Simulation summary

| compound | symmetry | method | wavenumber of the highest-lying longitudinal polar phonon [1/cm] | experiment |
|---|---|---|---|---|
| monoclinic Ba5Mo2O10 | #9 | r2SCAN+U and PBEsol+U | 777 | - |
| PbFCl-type PbIF | - | r2SCAN and r2SCAN+rVV10 | 334 | - |
| tetragonal MoO(PO4) | #85 | r2SCAN+U+rVV10 and HSE06 | 1212 | - |
| tetragonal Cs2Pb(NO3)2Cl2 | #141 | DFT (r2SCAN) | 1499 | - |
| calcite-type ScBO3 | R-3c | DFT (r2SCAN) | 1383 | - |
| B8 BaO | - | DFT (r2SCAN) | 427 | BaO (Fm-3m): zone-centre LO phonon = 440 cm⁻¹ |
| orthorhombic SrAl2Se2S2 | #66 | r2SCAN and r2SCAN+rVV10 | 487 | - |
| Sc2SiO4(CO3) | P-1 | DFT (r2SCAN) | 1571 | - |
| monoclinic MgMn2S4 | #10 | r2SCAN and HSE06 | 386 | - |
| monoclinic Ba2AsF7 | #15 | DFT (r2SCAN) | 594 | - |
| tetragonal MnInAlTe4 | #82 | r2SCAN+rVV10 and PBEsol+U | 324 | - |
| rhombohedral NiGe(BO3)2 | #148 | r2SCAN+U and HSE06 | 1425 | - |
| rhombohedral K2Sn(NH2)6 | #148 | DFT (r2SCAN) | 3505 | - |
| A-site-ordered perovskite DyCu3Fe4O12 | - | r2SCAN+U and PBEsol+U | 612 | - |
| rhombohedral AlGeSe | #166 | r2SCAN and r2SCAN+rVV10 | 416 | - |
| monoclinic RbBiSiS4 | #14 | r2SCAN and r2SCAN+rVV10 | 579 | - |
| Fe2TiO5 | C2/c | r2SCAN+U and HSE06 | 793 | - |
| orthorhombic BaCu2S2 | #62 | DFT (r2SCAN) | 278 | - |
| tetragonal BaLa2S4 | #122 | r2SCAN and r2SCAN+rVV10 | 304 | - |
| triclinic AgScCr2O8·2H2O | #2 | DFT (r2SCAN) | 3527 | - |
| rhombohedral TlHoS2 | #166 | r2SCAN and r2SCAN+rVV10 | 293 | - |
| monoclinic InGa3N4 | #8 | DFT (r2SCAN) | 715 | - |
| rhombohedral NiRhF6 | #148 | r2SCAN+U and HSE06 | 667 | - |
| NbBr4 | C2/m | r2SCAN and r2SCAN+rVV10 | 323 | - |